First-principles data

| crystal | case | method | remark | Hf 4f7/2 binding energy (referenced to the vacuum level of the adsorbate-free surface, calibrated to one measured line) [eV] |
|---|---|---|---|---|
| a-HfO₂ with OH coverage of 6.7 nm⁻² | surface Hf atom (bonded to 6 O, and to N of the adsorbate; 1.5 Å below the adsorbate-free surface's top heavy atom) beside the adsorbed product of the step O-H* + Ta(NMe2)5 → O-Ta(NMe2)4* + HNMe2, coverage 0.84 per nm² | HSE06 ΔSCF on r2SCAN+rVV10 geometries | its lab check passed, but had no case like this; one small patch, and a learned potential made the glass; its calibration, in a metal, may not carry over; the product may have lower forms; less sure for a transition metal in a compound | 21.06 |